Computed values

With PBEsol ΔSCF on r2SCAN geometries, we obtain for C on Si's site next to interstitial K in α-quartz SiO2 (P3221) (charge +1, atom: O with 1 C at 1.43 Å, 1 Si at 1.66 Å and 1 K at 2.39 Å, 1.4 Å from the defect) (remark: such values missed their lab check) an O 1s core-level shift relative to the perfect crystal of 1.28 eV.

With PBEsol ΔSCF on r2SCAN geometries, we obtain for indium-site tin complexed with interstitial oxygen in InGaZnO4 (P2/m, monoclinic) (Ga and Zn ordered in rows, charge +1, on the In site with 6 O at 2.15 to 2.21 Å and the O site with 1 Ga at 1.94 Å and 3 In at 2.21 to 2.23 Å, atom: O with 1 O at 1.45 Å, 1 Ga at 1.91 Å and 1 In at 2.18 Å, part of the defect) (remark: such values missed their lab check) an O 1s core-level binding energy shift relative to the average over O sites in the perfect crystal of 2.11 eV.